Simulation summary

r2SCAN+rVV10 predicts that Mg6ZnAlSbTe7 (Pmn2_1) has a V/N of 32.1 Å³/atom.